{"formula": "gallium mononitride (GaN)", "sg": "P63mc", "case": "(0001) I2 intrinsic stacking fault, with 2×10²⁰ free holes per cm³", "xc": "r2SCAN meta-GGA", "dilatation normal to the fault plane [Å]": 0.009}